Computed values

When tetragonal CaFSbTe$_2$ (space group P4/nmm) is calculated with r2SCAN+rVV10 (remark: has imaginary modes; without LO-TO splitting), the highest optical phonon frequency at Γ is 293 cm^-1.